Simulation summary

Crystal, Case, Functional, Remark, Result
unsupported (001) nanosheet comprising 6 cationic layers of orthorhombic Pca21-ZrO2, "polar axis c, with 2 × (F⁻ added on the positive face and O replaced by F on the negative face) per 27 Å² cell, faces named by its polarization as cut", r²SCAN+rVV10, "not checked against measurements; the film left that phase as it relaxed, and what it became depends on the search", change from the bulk in the spacing between cation layers 1 and 2 (counted from the polarization's positive face) 2.2 %; change from the bulk in the spacing between cation layers 2 and 3 (counted from the polarization's positive face) 2.9 %; change from the bulk in the spacing between cation layers 3 and 4 (counted from the polarization's positive face) 2.8 %; change from the bulk in the spacing between cation layers 4 and 5 (counted from the polarization's positive face) 2.9 %; change from the bulk in the spacing between cation layers 5 and 6 (counted from the polarization's positive face) 2.2 %
unsupported (111) nanosheet of 5 cation layers taken from the cubic P-43m polymorph of HfO2, with 4 H2O taken up on each face per 44 Å² cell, r²SCAN+rVV10, "not checked against measurements; the film left that phase as it relaxed, and what it became depends on the search; some molecules are loosely bound and turn easily; sensitive to the arrangement of H", change from the bulk in the spacing between cation layers 1 and 2 (counted from the face with the higher vacuum level) 5.7 %; change from the bulk in the spacing between cation layers 2 and 3 (counted from the face with the higher vacuum level) 6.2 %; change from the bulk in the spacing between cation layers 3 and 4 (counted from the face with the higher vacuum level) 6.5 %; change from the bulk in the spacing between cation layers 4 and 5 (counted from the face with the higher vacuum level) 6.5 %
unsupported (101) nanosheet comprising 8 cationic layers of orthorhombic Pca21-Hf0.5Zr0.5O2, "polar axis c, Hf and Zr in alternate planes, with 1 × (O replaced by NH) on each face per 37 Å² cell", r²SCAN+rVV10, not checked against measurements, change from the bulk in the spacing between cation layers 1 and 2 (counted from the polarization's positive face) -24.6 %; change from the bulk in the spacing between cation layers 2 and 3 (counted from the polarization's positive face) 11.6 %; change from the bulk in the spacing between cation layers 3 and 4 (counted from the polarization's positive face) -3.9 %; change from the bulk in the spacing between cation layers 4 and 5 (counted from the polarization's positive face) 1.7 %; change from the bulk in the spacing between cation layers 5 and 6 (counted from the polarization's positive face) 1.7 %; change from the bulk in the spacing between cation layers 6 and 7 (counted from the polarization's positive face) 5.0 %
freestanding rutile-type GeO2 (P42/mnm) nanosheet with (001) faces and a thickness of 6 cation layers, bare, r²SCAN+rVV10, this method missed its lab check, "change from the bulk in the spacing between cation layers 1 and 2 (counted from the surface, mean of both faces) -31.8 %; change from the bulk in the spacing between cation layers 2 and 3 (counted from the surface, mean of both faces) 24.7 %; change from the bulk in the spacing between cation layers 3 and 4 (counted from the surface, mean of both faces) -18.7 %"
a free-standing (101) film of 4 cation layers cut from anatase (I41/amd) TiO2, "2×1 cell, with 2 HF taken up on each face per 39 Å² cell", r²SCAN+rVV10, not checked against measurements, "change from the bulk in the spacing between cation layers 1 and 2 (counted from the surface, mean of both faces) 0.5 %; change from the bulk in the spacing between cation layers 2 and 3 (counted from the surface, mean of both faces) 0.5 %"
a free-standing (0001) film of 3 cation layers cut from wurtzite (P63mc) AlN, "2×2 cell, with 1 × (N³⁻ added on the positive face and N³⁻ taken off on the negative face) per 33 Å² cell", r²SCAN+rVV10, not checked against measurements, change from the bulk in the spacing between cation layers 1 and 2 (counted from the polarization's positive face) -0.5 %; change from the bulk in the spacing between cation layers 2 and 3 (counted from the polarization's positive face) -1.4 %